DFT results

Crystal & Symmetry & Case & Functional & Remark & Result & experiment \\
\hline
B2NP & P-4m2 & +1% uniaxial strain along [001] & GFN1-xTB (tight binding) & - & theoretical direct band gap 3.271 eV & - \\
Be & P6$_3$/mmc, hexagonal & 6 GPa & PBE & - & theoretical energy band gap 0.00 eV & Be (P63/mmc) at ambient pressure: band gap = 0 eV (a metal, no gap) \\
AgAl & P6$_3$/mmc, hexagonal & - & PBEsol & without LO-TO splitting & ω$_{max}$(Γ) 279 cm⁻¹ & - \\
PbSnSe$_2$ & R$\bar{3}$m, rhombohedral & - & PET-OMat-S (machine-learned potential) & - & heat of formation -0.50 eV atom⁻¹ & - \\